First-principles data

## Si₃CGe₂ in Cm, No. 8, N atom occupying a C lattice site (N_C) (site 2 of 2), 1 in 6
rev-vdW-DF2 results
density of states within about 0.4 eV of the Fermi energy: 0.091 states/eV per atom

## Li₂ScInO₄ in I4̄m2, No. 119, (100) surface plane, 6.4 Å film
hybrid DFT (HSE06) results
EA: 2.13 eV

## HfTi₂C₃ in P3̄m1, No. 164, Zr atom occupying a Hf lattice site (Zr_Hf), 1 in 4
MACE-MPA-0 (machine-learned potential) results
substitution energy E_sub: 0.42 eV

## HfSnO₄ in Cmmm, No. 65, (100) surface plane, 13.4 Å film
DFT (LDA) results
ionization potential (IP): 7.81 eV

## NaCuSe in P4/nmm, No. 129, neutral missing Cu atom (v_Cu), 24-atom cell, from the pure elements
PET-MAD-S 1.6 (machine-learned potential) results
ΔE_f: -0.10 eV

## Ni₃Au₃Sn₂ in R3̄m, No. 166, Zn atom occupying an Au lattice site (Zn_Au) (8-fold site), 16.7% Zn
r2SCAN+rVV10+SOC results
density of states within about 0.4 eV of the Fermi energy: 0.443 states/eV per atom

## CdSnO3 in Pnma, (001) surface, 11.0 Å film
DFT (PBE) results
ionization potential (IP): 6.57 eV

## CoRuAl2 in Fm-3m, neutral Ru vacancy, 32-atom cell
DFT (PBE) results
average outward displacement of the defect's nearest neighbors: -0.045 Å
largest host-atom relaxation distance: 0.045 Å

## SnPbSTe in R3m, No. 160, (112̄0) surface plane, 11.0 Å film
DFT (PBE) results
surface energy per unit area: 0.28 J/m²

## ordered In₀.₅Ga₀.₅S₀.₅Se₀.₅ in R3m, No. 160, isolated sheet, 1 layer
HSE06@PBE results
remark: doubtful
EA: 3.70 eV

## ordered Ge₀.₅Sn₁.₅SiN₄ in Pm, No. 6
DFT (PBEsol) results
V/N: 13.7 A^3/atom

## ZnCd₂Se₂Te in P3m1, No. 156
HSE06@PBE results
calculated energy band gap: 1.31 eV

## Be₃ZnO₄ in I4̄2m, No. 121, neutral Zn-on-Be antisite defect (Zn_Be) (site 2 of 2), under +0.5% of biaxial strain in the (001) plane, 32-atom cell, from the pure elements
MACE-MPA-0 (machine-learned potential) results
ΔE_f: 3.13 eV

## GaAl₂As₃ in P3m1, No. 156, (112̄0) surface plane, 8.0 Å film
DFT (PBE) results
remark: doubtful: it includes the strain energy of another functional's geometry
surface energy per unit area: 0.69 J/m²

## monoclinic ZnWO₄, (001) surface plane, 5.0 Å film
HSE06@PBE results
EA: 3.38 eV

## Al2AsSb in Pmn21
DFT (PBE) results
remark: doubtful
total (electronic + ionic) dielectric constant: 13.0

## Ni₂Pt₄Ge₃ in Amm2, No. 38
AM05 results
remark: doubtful: it includes the strain energy of another functional's geometry
formation energy: -0.31 eV per atom

## MgFeF₄, (100)-oriented slab, about 10 Å thick ({110} on the underlying tetragonal axes), with Cl for the outermost F
DFT (r2SCAN) results
magnetic moment per atom: 0.67 μ_B/atom

## PtNi₇ in C2/m, No. 12, Pd atom occupying a Ni lattice site (Pd_Ni) (site 4 of 4), 14.3% Pd
DFT (PBE) results
density of states within about 0.4 eV of the Fermi energy: 1.491 states/eV per atom
DOS spin polarization near E_F: -65.83 %
net magnetic moment of the simulation cell (spin only): 4.841 Bohr magnetons
largest atomic spin magnetic moment: 0.771 Bohr magnetons

## ordered Sb₂Se₀.₅Te₂.₅ in P1, No. 1, neutral missing Sb atom (v_Sb) (site 1 of 4), 30-atom cell, from the pure elements
PET-OMAD-S+D3(BJ) (machine-learned potential) results
ΔE_f: 1.21 eV

## β-Li₃VO₄
PBE+U results
remark: doubtful
hole effective mass (harmonic mean over directions): 2.748 m0

## beta-Ga₂Se₃ in Cc, No. 9, (010) surface plane, 5.8 Å film
optB88-vdW results
ionization potential (IP): 5.65 eV

## Si₂GeO₆ in C2, No. 5
DFT (r2SCAN) results
formation energy: -2.62 eV per atom

## double perovskite Cs2AgInF6 in Fm-3m, (110) surface, 9.6 Å film
DFT (PBEsol) results
ionization potential (IP): 6.07 eV